Simulation summary

Task: estimate the r²SCAN result for a Ga atom (bonded to 4 O; 2.69 Å from the defect) at interstitial H (charge -1; as H on metal; nearest metals In at 1.8 Å, In at 2.0 Å, Ga at 2.7 Å, Ga at 2.9 Å and Ga at 3.0 Å) in amorphous In-Ga mixed oxide with a molar In-to-Ga ratio of 1:2 (remark: such values missed their lab check; a learned potential made the glass; usually not the lowest form at this charge).
Answer: C_Q (e²qQ/h) of ⁷¹Ga -15.7 MHz and η (EFG) 0.72

Q: What does r²SCAN give for a Ga atom (bonded to 5 O; 3.89 Å from the defect) at an O vacancy with one H 3.9 Å away (charge -1; as H on metal; the missing O was bonded to 2 Ga and 2 Zn; the metals nearest to the vacant site are Ga at 1.4 Å, Ga at 1.7 Å, Ga at 2.1 Å, Ga at 3.0 Å and Ga at 3.6 Å) in amorphous Ga-Zn mixed oxide with a molar Ga-to-Zn ratio of 5:1 (remark: such values missed their lab check; a learned potential made the glass; metals trap two of the electrons)?
A: The C_Q (e²qQ/h) of ⁷¹Ga is 13.6 MHz and the η (EFG) is 0.74.

Task: estimate the r²SCAN result for a Ga atom (bonded to 4 O; 2.52 Å from the defect) at an O vacancy holding one H (charge +1; as H on metal; the missing O was bonded to 2 Ga and 1 Zn; nearest metals Ga at 1.7 Å, Zn at 2.0 Å, Ga at 2.5 Å, Zn at 2.9 Å and Ga at 3.1 Å) in amorphous Ga-Zn mixed oxide with a molar Ga-to-Zn ratio of 2:1 (remark: such values missed their lab check; a learned potential made the glass; includes a lasting rearrangement of the glass).
Answer: C_Q (e²qQ/h) of ⁷¹Ga 25.0 MHz and η (EFG) 0.72

Q: What does HSE06 on r2SCAN geometries give for a Ga atom (bonded to 4 O at 1.84 to 1.93 Å) in Ga2O3 in the amorphous phase (melt-quench model no. 5, without defects) (remark: such values missed their lab check; a learned potential made the glass)?
A: The C_Q (e²qQ/h) of ⁷¹Ga is -16.7 MHz.

Q: What does HSE06 on r2SCAN geometries give for a Ga atom (bonded to 4 O at 1.82 to 1.97 Å) in amorphous Ga-Zn oxide (Ga:Zn = 1:1) (defect-free, quenched sample 7) (remark: such values missed their lab check; a learned potential made the glass)?
A: The C_Q (e²qQ/h) of ⁷¹Ga is 23.4 MHz.

Q: What does HSE06 on r2SCAN geometries give for a Ga atom (neighbours O at 1.88, 1.90, 1.94, 1.95 and 1.96 Å; nearest metal Ga at 2.91 Å; 2.62 Å from the defect) at interstitial H (charge +1; as a hydroxyl; nearest metals Ga at 2.3 Å, Ga at 2.5 Å, Ga at 2.6 Å, Ga at 2.7 Å and Ga at 2.9 Å) in amorphous In-Ga oxide (In:Ga = 1:5) (remark: such values missed their lab check; a learned potential made the glass)?
A: The C_Q (e²qQ/h) of ⁷¹Ga is 21.1 MHz and the η (EFG) is 0.34.

Task: estimate the HSE06 on r2SCAN geometries result for a Ga atom (bonded to 4 O; to 5 O without the defect; 2.23 Å from the defect) at interstitial H (charge -1; as a hydroxyl; nearest metals Ga at 2.2 Å, Ga at 2.7 Å, Ga at 2.7 Å, Ga at 2.8 Å and In at 3.0 Å) in amorphous In-Ga-Zn oxide (In:Ga:Zn = 1:4:1) (remark: such values missed their lab check; a learned potential made the glass; metals trap two of the electrons, and in HSE06 such forms are almost never as stable as charge +1; includes a lasting rearrangement of the glass).
Answer: C_Q (e²qQ/h) of ⁷¹Ga 12.2 MHz

Task: estimate the HSE06 on r2SCAN geometries result for a Ga atom (bonded to 4 O at 1.85 to 1.87 Å) in amorphous In-Ga-Zn oxide (In:Ga:Zn = 2:3:1) (defect-free, quenched sample 3) (remark: such values missed their lab check; a learned potential made the glass).
Answer: C_Q (e²qQ/h) of ⁷¹Ga 25.9 MHz

Q: What does LAK on r2SCAN geometries give for a Ga atom (bonded to 4 O; 3.84 Å from the defect) at interstitial H (charge -1; as H on metal; nearest metals Zn at 1.6 Å, In at 1.9 Å, Zn at 2.5 Å, Ga at 3.5 Å and Ga at 3.5 Å) in InGaZnO4 in the amorphous phase (remark: such values missed their lab check; a learned potential made the glass; usually not the lowest form at this charge)?
A: The C_Q (e²qQ/h) of ⁷¹Ga is -18.7 MHz.

Task: estimate the LAK on r2SCAN geometries result for a Ga atom (with a share of the trapped electrons; neighbours O at 1.85, 1.87 and 1.92 Å; nearest metal In at 2.68 Å; 1.71 Å from the defect) at an O vacancy (charge 0; the missing O was bonded to 2 In and 2 Ga; nearest metals In at 1.7 Å, Ga at 1.7 Å, In at 2.1 Å, Ga at 2.9 Å and Ga at 3.6 Å) in amorphous In-Ga mixed oxide with a molar In-to-Ga ratio of 2:1 (remark: such values missed their lab check; a learned potential made the glass; includes a lasting rearrangement of the glass; the sign means little, as η is near 1).
Answer: C_Q (e²qQ/h) of ⁷¹Ga 14.3 MHz and η (EFG) 0.70

Task: estimate the HSE06 on r2SCAN geometries result for a Ga atom (bonded to 5 O; 2.94 Å from the defect) at interstitial H (charge -1; as a hydroxyl; nearest metals Zn at 2.4 Å, Zn at 2.4 Å, Zn at 2.4 Å, Zn at 2.7 Å and Ga at 2.9 Å) in amorphous Ga-Zn mixed oxide with a molar Ga-to-Zn ratio of 1:2 (remark: such values missed their lab check; a learned potential made the glass; it may ionize in a larger cell; metals trap two of the electrons, and in HSE06 such forms are almost never as stable as charge +1; includes a lasting rearrangement of the glass).
Answer: C_Q (e²qQ/h) of ⁷¹Ga -20.3 MHz